First-principles data

Compound & Theory & Remark & v_Cu migration energy, [1-10] direction [eV] & v_Cu migration energy, [33-2] direction [eV] & Copper self-interstitial migration barrier, [1-10] direction [eV] & Copper self-interstitial migration barrier, [33-2] direction [eV] \\
\hline
Cu self-diffusion along the Σ11 (113)[1-10] symmetric tilt grain boundary in fcc Cu & r2SCAN & this method missed its lab check & 0.27 & 0.74 & 0.55 & 0.55 \\